Computed values

single C adsorbate per surface cell on the (110) surface of CsCl-type OsAl (simulation cell covering 102 Å² of surface) was studied in PBEsol with spin–orbit coupling + Boltzmann transport (remark: the same calculation in r2SCAN missed its lab check on pure metals; the bare face reconstructs in this cell), where its 1 - p (0 for a specular surface) equals 0.564, its direction-averaged (ρ − ρ_bulk)·d per surface of a thick film equals 6.56 μΩ cm nm, its dρ/d(1/t) per surface in the thick-film limit, J ∥ [001] equals 4.75 μΩ cm nm, its dρ/d(1/t) per surface in the thick-film limit, J ∥ [1-10] equals 8.35 μΩ cm nm, its diffuse scattering cross-section per defect, σ_diff equals 9.2 Å² and its defect-induced increase in the resistivity-thickness product, scaled to a defect density of 1 nm⁻² equals 1.06 μΩ cm nm.

Within ωB97M-V without VV10//ωB97X-D3(BJ), gaseous AlMe2(PH3) (name: dimethyl(phosphine)aluminium) (remark: not checked against measurements) is found to have an average static electronic dipole polarizability of 16.3 Å3.

interstitial F in amorphous In2O3 (at a site where it rests at charge -1 as a fluoride ion, with F bonded to In at 2.12 Å, In at 2.14 Å, Fermi level at the conduction band minimum, against ½F2) was studied in HSE06 (relaxed in HSE06) (remark: a learned potential made the glass; not checked against measurements; one site in one model; includes a lasting rearrangement of the glass), where its ΔEf (charge -1) equals -2.55 eV.

One Xe atom in low-density a-SiO2 (at one supercell's bottleneck, ringed by 9 Si and 9 O atoms and centred 2.56 Å from the nearest atom of the empty host, with a closest Xe–O contact of 2.98 Å) was studied in PBE0-D3(BJ) on r²SCAN+rVV10 geometries (remark: not checked against measurements; the glass is a bond-switching model), where its overall permeation barrier along the optimal minimum-energy path (MEP) through the glass, referenced to the isolated gas species equals 0.39 eV and its diffusion barrier (highest point on the lowest-barrier path through the glass, relative to the lowest-energy site) equals 0.78 eV.

(0001) cleavage with O occupying interstitial sites on the fracture plane in Ru (ruthenium) [P63/mmc, hexagonal] (1 O per 4 primitive in-plane unit cells (planar density 3.95 × 10¹⁴ cm⁻²), electrically neutral cell, fracture plane between layers initially 2.13 Å apart) was studied in r²SCAN+rVV10 on r²SCAN geometries (remark: not checked against measurements), where its change in relaxed cleavage energy per oxygen atom (energy of segregation from the crystal to the cleaved surface, negative means embrittlement) equals -4.08 eV, its relative change in relaxed cleavage energy compared with the pristine crystal equals -39.5 % and its relaxed work of separation W_sep (both surfaces combined) equals 3.95 J/m^2.

the gas-phase ion-pair formation e⁻ + Zr(NHMe)(OMe)3 → Zr(OMe)3⁺ + NHMe⁻ + e⁻ was studied in r²SCAN-D4//ωB97X-D3(BJ) (remark: not checked against measurements), where its thermodynamic energy threshold E_thr at 0 K equals 9.25 eV.

Within ωB97M-V/SMD//B3LYP-D4, Mo-O bond breaking by HBr(aq) in MoO3 modeled as a MoO2(OH)-OMoO2OH cluster (microsolvated by 3 additional H2O, c(preassociated etchant) = 1 mol/L, entering ligand first adds to the metal center) (remark: this method missed its lab check; includes the metal's uptake of water; the metal may hold too few waters; forms with a further bridge, which can be much lower, were left out) is found to have a Gibbs free energy of association of the separated reactants into the reactant complex at 25 °C of 6.8 kJ/mol, a ΔG‡(TS1) vs. separated reactants (Mo–Br formation, 25 °C) of 26.6 kJ/mol, a relative Gibbs energy ΔG of the intermediate (bond uncleaved, incoming non-water group bound to the metal, 25 °C, separated reactants as zero) of 21.3 kJ/mol and a Gibbs energy ΔG of the post-reactive complex relative to the reactants at infinite separation (25 °C) of 37.4 kJ/mol.

Within B3LYP-D4/C-PCM with 12 explicit outer waters, the water-solvated [Hf(NH3)(OH)4(H2O)] complex (octahedrally coordinated, singlet spin state) is found to have an average Hf–NH3 bond length of 2.400 angstrom, a mean hafnium–oxygen distance for coordinated OH⁻ of 2.058 angstrom, a mean Hf–O(H2O) bond length of 2.266 angstrom, a count of donated hydrogen bonds to outer-sphere water of 7 and a number of H-bonds accepted from outer-shell waters of 6.

Within ωB97X-D3(BJ), gaseous Al(acac)3 (name: tris(acetylacetonato)aluminium) is found to have a zero point energy (ZPE) of 9.356 eV.

the gas-phase reaction TiMe4 + H2O → TiMe3(OH) + CH4 was studied in PBE0-D3(BJ), where its magnitude of the imaginary frequency at the transition state equals 996 cm⁻¹, its transition-state O-H bond length (bond being broken) equals 1.148 angstrom, its transition-state Ti-C bond length (bond being broken) equals 2.304 angstrom, its interatomic distance between carbon and hydrogen in the transition state, for the bond that forms equals 1.473 angstrom and its interatomic distance between titanium and oxygen in the transition state, for the bond that forms equals 2.070 angstrom.

Within RPBE//r²SCAN+rVV10, the reaction C6H17N2Si* + H2O → SiMe2(NMe2)2 + OH* at a full inhibitor layer of bis(dimethylamino)dimethylsilane (bound by SiMe2(NMe2)2 → SiC6H17N2* + ½ H2; 2.0 per nm²) on pristine Mo(110) (slab cell with a surface area of 1.54 nm²) (remark: r2SCAN+rVV10 missed its lab check on layers' densities and losses) is found to have a saddle-point energy relative to the isolated reactants of 0.84 eV.

Within PBEsol, the band of the Ge-H stretch of GeH bonded to three Ge (2 modes per cell) at the reacting site before the step GeH3* → GeH* + H2(g) (at two bonded surface atoms (Ge-GeH3 and Ge-H)) on Ge(110) slab with H atoms on the remaining surface sites (A_cell = 1.4 nm²) is found to have an intensity-weighted mean harmonic frequency of 1982 cm⁻¹.

a single Al adatom at a B step (with a triangular microfacet) of Co(0001) was studied in RPBE (remark: the same calculation in r2SCAN+rVV10 missed its lab check on barriers), where its migration barrier on the upper terrace, by hopping equals 0.049 eV, its hop barrier for an adatom attached at the step's foot, moving along the step equals 0.195 eV, its step-edge crossing barrier for a downward hop, referenced to the adatom at the upper edge equals 0.580 eV, its EES (hopping), descent saddle relative to terrace saddle equals 0.530 eV, its step-descent barrier by exchange, from the upper step edge equals 0.382 eV and its excess energy of the exchange-descent transition state over the terrace-diffusion transition state equals 0.332 eV.

Within rev-vdW-DF2, NMe3 adsorbed on bare Rh(111) (adsorbed as the whole molecule, 1.01 per square nanometre) (remark: the same calculation in r2SCAN+rVV10 missed its lab check) is found to have an adsorption energy, negative when adsorption is favourable of -1.33 eV.

LiTaO3 (lithium tantalate) [R3c, rhombohedral] (LiNbO3 prototype, [2-1-13] tensile loading, all other stresses zero) was studied in r2SCAN, where its true tensile stress at 1% strain equals 2.38 GPa, its true tensile stress at 2.5% strain equals 5.79 GPa, its true tensile stress at 5% strain equals 10.4 GPa, its true tensile stress at 7.5% strain equals 13.3 GPa, its true tensile stress at 8.8% strain equals 13.7 GPa and its true tensile stress at 10% strain equals 13.3 GPa.

Within ωB97M-V//PBE0-D3(BJ), the gas-phase reaction PtCp2 → PtCp + Cp (remark: not checked against measurements) is found to have a bond dissociation energy at 298 K (as an enthalpy) of 336.5 kJ/mol, a Gibbs free energy change of the reaction at 298 K and 1 bar of 273 kJ/mol, a Gibbs free energy change of the reaction at 500 K and 1 bar of 229 kJ/mol and a Gibbs free energy change of the reaction at 700 K and 1 bar of 185 kJ/mol.

Within r²SCAN with semicore states, a Zn atom (bonded to 4 O at 1.91 to 2.01 Å) (the lower in coupling of 2 such) in a-InGaZnO4 (cooling rate 3 K/ps) (sample 8, generated by quenching, no defect introduced) (remark: such values missed their lab check; a learned potential made the glass) is found to have a ⁶⁷Zn quadrupolar coupling constant C_Q of -18.9 MHz.

Within rev-vdW-DF2, Ir(MeCp)(chd) adsorbed on Ir(111) precovered with 5.6 CO per nm² (1.61 nm² cell, chd: 1,3-cyclohexadiene) (remark: this method missed its lab check on clean surfaces; includes a transfer of charge that depends on the cell, and is probably overstated) is found to have a surface binding energy of the adsorbate, Eb (negative if bound) of -0.95 eV.

Within ωB97M-V/SMD//B3LYP-D4 with no outer waters, the aqueous conversion of [TaO(C6H4O2)(OH)2(H2O)]⁻ (distorted octahedral, singlet, ligand bound by 2 phenolic O) to [Ta(C6H4O2)(OH)4]⁻ (octahedral, singlet, ligand bound by 2 phenolic O) (balanced by liquid water; ligand, in any protonation state: catecholate) (remark: not checked against measurements) is found to have a standard Gibbs free energy change at 25 °C of -3.0 kJ/mol.

A Ru_Al center in Al3Zr (zirconium trialuminide) [I4/mmm, tetragonal] (4e sublattice of Al, Strukturbericht D0_23) was studied in r2SCAN, where its relaxation volume in a 200-site supercell equals -2.0 Å3, its minimum interatomic distance between the defect atom and Al equals 2.83 angstrom and its Bader charge of the Ru defect atom equals -1.86 e.

A Ti atom (bonded to 4 Cl, and to 4 Al of the surface) of intact adsorbed TiCl4 on bare Al(111) (coverage 0.91 per nm²) was studied in r²SCAN on r²SCAN+rVV10 geometries, where its net Bader charge of the titanium atom in the ground state equals 1.50 e, its Bader charge on core-ionised Ti, counting the hole's positive charge equals 1.07 e and its number of electrons gained by the adsorbate on core-hole formation from Bader analysis, which overestimates the charge transfer equals 1.31.

A neutral Mg atom on Ga's site in N-adatom 2×2 surface of GaN(0001), covered with H (lateral cell area of 1.05 nm²) was studied in HSE06-D3(BJ)//r²SCAN+rVV10 (remark: r2SCAN+rVV10 missed its lab check; includes a rearrangement of the surface; other bonds change too; the polar slab has an unscreened field), where its segregation energy from the fifth atomic layer to the top atomic layer (a covered site) (negative if favourable) equals -0.91 eV.

4H-SiC (P63mc) with Al on 2.08% of the Si sites (1.0×10²¹ cm⁻³) (periodic array of neutral dopants, site beside 4 C (hexagonal), at the undoped r2SCAN lattice, site symmetry 3m, no spin-orbit coupling) was studied in TASK on r²SCAN geometries (remark: not checked against measurements; another form is close in energy, and other methods may prefer it), where its free-hole-to-acceptor ratio p/NA equals 1.

Cleavage along the (110) plane of MoSi2 (molybdenum disilicide) [I4/mmm, tetragonal] (C11b-type structure, split across a 2.26 Å interlayer gap, exposing molybdenum and silicon on each face) was studied in PBEsol on rescaled r²SCAN geometries (remark: not checked against measurements), where its work of cleavage into two relaxed (1×1) surfaces equals 4.88 J/m^2, its unrelaxed cleavage energy (total for both faces) equals 5.03 J/m^2 and its ideal cleavage strength (rigid separation, estimated at the opening where the r2SCAN stress peaks) equals 37.4 GPa.